A substitutional tin atom adjacent to a substitutional magnesium atom (SnC–MgC) in diamond (C) (in its lowest form at each charge) was studied in HSE06, where its lowest principal value of the elastic dipole (positive if it expands the crystal) (charge -1, Fermi level at the valence band top) equals 29.2 eV, its middle principal value of the elastic dipole (positive if it expands the crystal) (charge -1, Fermi level at the valence band top) equals 73.4 eV and its highest principal value of the elastic dipole (positive if it expands the crystal) (charge -1, Fermi level at the valence band top) equals 107.5 eV. Within r2SCAN, a vacant oxygen site adjacent to a hafnium dopant on an aluminum site (VO–HfAl) in alpha-Al2O3 (in its lowest form at each charge) (remark: not checked against measurements) is found to have a lowest principal value of the elastic dipole (positive if it expands the crystal) (charge +1, Fermi level at the valence band top) of 7.7 eV, a middle principal value of the elastic dipole (positive if it expands the crystal) (charge +1, Fermi level at the valence band top) of 9.3 eV and a highest principal value of the elastic dipole (positive if it expands the crystal) (charge +1, Fermi level at the valence band top) of 13.5 eV.